DFT results

PBE run on ZrS2, sheet, +1.5% uniaxial strain along a shortest lattice vector finished: calculated smallest direct gap = 1.596 eV
HSE06 run on orthorhombic ordered ZnS0.5Se0.5 (space group Pmn21) finished: calculated smallest direct gap = 2.811 eV